Cu3Fe3Sn2 in P-6m2, hexagonal by MACE-MPA-0 (machine-learned potential) → formation energy 0.10 eV per atom
As2LaRh2 in P4/nmm, tetragonal, (001) in-plane biaxial strain of -1.5% by vdW-DF → mean density of states in a window of roughly ±0.2 eV centred on EF 0.750 states/eV per atom, energy difference ΔE with respect to the unstrained lattice 2.695 meV atom⁻¹, mean in-plane stress σ∥ (positive = tensile) -1.653 GPa
Ni5BiO8 in R-3m by PBE+U → total magnetic moment per atom 0.07 μB per atom
Mg3SSeTe in Imm2 by PET-OMat-S (machine-learned potential) → modulus of rigidity (Hill average) 15.56 GPa, VRH Young's modulus 41.73 GPa, νH 0.341, aggregate compressional wave velocity VP 4.567 km s⁻¹, transverse elastic wave velocity in the polycrystal 2.242 km s⁻¹, ΘD (elastic) 247.3 K
AsCdClMn in P3m1, trigonal, lattice parameters set to CdZnAsCl values by PBE+D3(BJ) → highest spin magnetic moment among all atomic sites 4.206 μB
B1 lithium chloride by r2SCAN+D4 → E − E(I4/mmm) -70.58 meV atom⁻¹
CuPd3 in Cmmm, orthorhombic, lattice parameters set to Ni3Cu values by LDA → mean density of states in a window of roughly ±0.2 eV centred on EF 0.748 states/eV per atom
NbO5Ta in Pmm2, orthorhombic, uniaxial strain ε = +0.5% along [001] by SevenNet-0+D3(BJ) (machine-learned potential) (remark: doubtful) → energy difference ΔE with respect to the unstrained lattice 0.277 meV atom⁻¹, longitudinal stress in uniaxial tension (+) or compression (−) 1.404 GPa
Ag2Mn3O8V in R-3m, rhombohedral by PET-OMat-S (machine-learned potential) → lowest optical phonon frequency at Γ (imaginary shown as negative) -431.2 1/cm
rutile tin dioxide, sheared by +3.6% between the [001] and [100] axes by PBEsol → average nearest-neighbour interatomic distance 2.059 angstrom, shortest bond length from Sn to its first coordination sphere 2.059 angstrom, longest Sn bond length in the first coordination shell 2.087 angstrom
BiScO3 in R3c by rSCAN → calculated E_gap 3.52 eV
Hf3NbO8 in I-42m, tetragonal, uniaxial strain ε = -0.5% along [001] by PBE → lattice parameter a 5.086 angstrom, c 10.38 angstrom, mass density 9.359 g cm⁻³, average nearest-neighbour interatomic distance 2.043 angstrom, shortest bond length from Nb to its first coordination sphere 1.992 angstrom, longest Nb bond length in the first coordination shell 1.992 angstrom
Bi2Ga2InSb in P3m1, trigonal, (0001) in-plane biaxial strain of -0.75% by vdW-DF-cx → cell volume per atom 33.4 Å3/atom
TiHfSi in P63/mmc by PBEsol (remark: doubtful) → mean density of states in a window of roughly ±0.2 eV centred on EF 0.359 states/eV per atom
Ba2PbZrO6 in P4/mmm by PBE → electron effective mass 0.30 m₀
ordered Hg0.5Zn0.5S in P3m1, trigonal by revPBE → lowest optical phonon frequency at Γ (imaginary shown as negative) 43.07 1/cm
AlNO4 in P3_121, trigonal by LAK → calculated smallest valence-to-conduction band gap at the same k-point 6.620 eV
PdPt2Te3 in Cmc2_1, orthorhombic, (001) in-plane biaxial strain of +2% by PBE → mean density of states in a window of roughly ±0.4 eV centred on EF 0.585 states/eV per atom, mean in-plane stress σ∥ (positive = tensile) 3.323 GPa
Cd2Zn3S3Se2 in R3m by MACE-MPA-0 (machine-learned potential) → modulus of rigidity (Hill average) 20.95 GPa, VRH Young's modulus 55.81 GPa, elastic modulus C11 84.43 GPa, elastic modulus C12 43.60 GPa, elastic modulus C13 34.16 GPa, elastic modulus C33 106.7 GPa
AgAuB4C4 in P2/m, monoclinic by PET-MAD-S 1.6 (machine-learned potential) → cell volume per atom 11.5 Å3/atom
Cd2Cl3Hg2I5 in Pmm2, orthorhombic, (001) plane strained biaxially by +3%, remaining dimensions unchanged by PBEsol+D3(BJ) → calculated E_gap 1.14 eV
aluminum antimonide, uniaxial strain ε = -0.5% along [111] by GW (G₀W₀@PBE) → calculated smallest valence-to-conduction band gap at the same k-point 2.272 eV; vs lab value: unstrained AlSb (zincblende, F-43m): smallest direct gap = 2.4 eV
NNbTa in P4/nmm, tetragonal by r²SCAN → formation energy -0.81 eV per atom
GeO2Pb, sheet by WC → orientationally averaged effective hole mass (harmonic average) 1.778 m₀
hexagonal sodium antimonide by PBEsol → lattice parameter a 5.318 angstrom, c 9.463 angstrom, mass density 2.733 g cm⁻³, average nearest-neighbour interatomic distance 3.109 angstrom; vs lab value: a = 5.355, c = 9.496 Å (Na3As type), density = 2.67 g/cm³ (hexagonal, calculated from crystal structure)
3R-molybdenum disulfide, (0001) in-plane biaxial strain of +0.5% by non-SCC DFTB+LJ (tight binding) → calculated smallest valence-to-conduction band gap at the same k-point 2.121 eV
AlGa2In2Sb5 in C2, monoclinic by PBEsol (remark: doubtful: it relaxed to a cell whose proportions differ from the given one's by over 8%) → cell volume per atom 31.1 Å3/atom
chalcopyrite As2MgSn in I-42d, tetragonal by MACE-MPA-0 (machine-learned potential) → cell volume per atom 28.4 Å3/atom
rock-salt CaO in Fm-3m by GW (G₀W₀@PBE) → calculated smallest valence-to-conduction band gap at the same k-point 6.151 eV; vs lab value: smallest direct gap = 6.88 eV (NaCl structure, 2 K, at X)
CuPt-ordered GaP0.5As0.5 by PET-OMat-S (machine-learned potential) (remark: without LO-TO splitting) → ω_max(Γ) 337 1/cm
PbSi2S in Cm, at 1.5 GPa by rev-vdW-DF2 → calculated E_gap 0.00 eV
GeSSe in P3m1, trigonal by rSCAN (remark: doubtful: it includes the strain energy of another functional's geometry) → formation energy -0.18 eV per atom